gaseous SiCl2(OSiH3) (name: dichloro(siloxo)silicon) was studied in binary-encounter-Bethe (BEB) theory on G0W0 levels//ωB97X-D3(BJ) (remark: not checked against measurements), where its electron-impact ionization rate coefficient (Maxwellian electrons, kT = 2 eV) equals 2.9e-16 m³/s, its electron-impact ionization rate coefficient (Maxwellian electrons, kT = 3 eV) equals 2.7e-15 m³/s, its electron-impact ionization rate coefficient (Maxwellian electrons, kT = 5 eV) equals 1.9e-14 m³/s and its electron-impact ionization rate coefficient (Maxwellian electrons, kT = 10 eV) equals 1e-13 m³/s.
gaseous GaMe3(AsH3) (name: (arsine)trimethylgallium) was studied in binary-encounter-Bethe (BEB) theory on G0W0 levels//ωB97X-D3(BJ) (remark: not checked against measurements), where its electron-impact ionization rate coefficient (Maxwellian electrons, kT = 2 eV) equals 5.6e-16 m³/s, its electron-impact ionization rate coefficient (Maxwellian electrons, kT = 3 eV) equals 4.4e-15 m³/s, its electron-impact ionization rate coefficient (Maxwellian electrons, kT = 5 eV) equals 2.8e-14 m³/s and its electron-impact ionization rate coefficient (Maxwellian electrons, kT = 10 eV) equals 1.4e-13 m³/s.
gaseous YCl3(NCMe) (name: (acetonitrile)trichloroyttrium) was studied in binary-encounter-Bethe (BEB) theory on G0W0 levels//ωB97X-D3(BJ) (remark: not checked against measurements), where its electron-impact ionization rate coefficient (Maxwellian electrons, kT = 2 eV) equals 5.5e-16 m³/s, its electron-impact ionization rate coefficient (Maxwellian electrons, kT = 3 eV) equals 4.8e-15 m³/s, its electron-impact ionization rate coefficient (Maxwellian electrons, kT = 5 eV) equals 3.2e-14 m³/s and its electron-impact ionization rate coefficient (Maxwellian electrons, kT = 10 eV) equals 1.6e-13 m³/s.
gaseous V(NtBu)Cl3 (name: (tert-butylimido)trichlorovanadium) was studied in binary-encounter-Bethe (BEB) theory on Hartree-Fock orbitals with an ωB97M-V threshold (remark: not checked against measurements; its ionization threshold is unsure), where its electron-impact ionization rate coefficient (Maxwellian electrons, kT = 2 eV) equals 3.3e-16 m³/s, its electron-impact ionization rate coefficient (Maxwellian electrons, kT = 3 eV) equals 3.3e-15 m³/s, its electron-impact ionization rate coefficient (Maxwellian electrons, kT = 5 eV) equals 2.5e-14 m³/s and its electron-impact ionization rate coefficient (Maxwellian electrons, kT = 10 eV) equals 1.5e-13 m³/s.